Calculated properties

* gallium mononitride (P6_3mc), Be interstitial at the c-screw threading dislocation, pure screw, b = [0001] along its own line, minimum-energy core found, single defect in a cell 10.4 Å long along the line: DFT (r2SCAN) nearest-neighbour distance of Be in the bulk, charge state +2 1.67 Å, q_Löwdin(Be), bulk, defect charge +2 1.62 e
* indium monophosphide (F-43m), interstitial Be at the core of the 90° Shockley partial dislocation with P core atoms, Burgers vector 1/6⟨112⟩, line along ⟨110⟩, glide plane (111), core structure: glide set, with the double-period reconstruction, one defect per 16.7 Å of line: DFT (r2SCAN) shortest interatomic distance to Be at the core in charge state 0 1.96 Å, net atomic charge of Be at the dislocation core from Löwdin population analysis, charge state 0 1.36 e, separation between the most favourable binding site and the centre of the dislocation core in charge state 0 1.7 Å, excess Voronoi cell volume in the defect-free core at its preferred segregation site (charge state 0) -0.3 %
* GaAs (F-43m), interstitial Be at the Ga core of the 30° Shockley partial, Burgers vector 1/6⟨112⟩, line along ⟨110⟩, glide plane (111), core structure: glide set, with its core atoms paired along the line, one defect per 16.0 Å of line: DFT (r2SCAN) shortest interatomic distance to Be at the core in charge state +2 2.19 Å, net atomic charge of Be at the dislocation core from Löwdin population analysis, charge state +2 1.34 e, separation between the most favourable binding site and the centre of the dislocation core in charge state +2 0.8 Å, excess Voronoi cell volume in the defect-free core at its preferred segregation site (charge state +2) 1.5 %